How well do first-principles methods describe NdO(OH) (P21/m)?

Density: calculated: DFT-r2SCAN 5.84 g/cm³ | lab: 5840 kg/m³, or 5.84 g/cm³ (monoclinic)